Computed values

diamond cubic Si in Fd-3m, S on Si's site next to interstitial O, charge +1, spin 1/2, about C1 symmetry, nucleus: Si with 4 Si at 2.35 to 2.36 Å, 3.64 Å from the atom with the most spin
functional: HSE06
remark: the isotropic part lacks core polarization
smallest-magnitude principal value of the ²⁹Si hyperfine tensor: -32.4 MHz
intermediate-magnitude principal value of the ²⁹Si hyperfine tensor: -34.5 MHz
largest-magnitude principal value of the ²⁹Si hyperfine tensor: -41.6 MHz